At the r2SCAN-L level, the Vac_Hf^0 defect in HfCuAl5 (P4/mmm, tetragonal) (cell size N_atoms = 28) shows a density of states within about 0.4 eV of the Fermi energy of 0.373 states/eV per atom. At the DFT (PBEsol) level, the Vac_Ir^0 defect (12-fold site) in Y2Ir5P2 (P4/mmm, tetragonal) (36-atom supercell, referenced to the pure elements) shows an E_f of 1.87 eV. At the DFT (r2SCAN) level, the (11-20) surface of MgCd3S2Se2 (R3m) (10.5 Å film) shows a conduction band minimum below the vacuum level of 4.02 eV. At the vdW-DF-cx level, the Vac_La^0 defect in Ca2LaTaN4 (Pmn21, orthorhombic) (cell size N_atoms = 32) shows a net spin magnetic moment per cell of 2.998 μ_B and a max. atomic spin moment ms of 0.466 μ_B. According to r2SCAN+rVV10, the Ni_Ir defect in LaIrAl2 (R3m, rhombohedral) (1-in-16 replacement) has an energy of substitution of 1.19 eV. At the MACE-MPA-0 (machine-learned potential) level, the Ir_Al defect in B2 nickel monoaluminide (1-in-16 replacement) shows an energy of substitution of 1.17 eV. At the DFT (PBEsol) level, MgCdTe2 (Cm) shows an E_form of -0.60 eV/atom. At the AM05 level, CoPdZrSi2 (F222, orthorhombic) shows a density of states within about 0.4 eV of the Fermi energy of 0.638 states/eV per atom.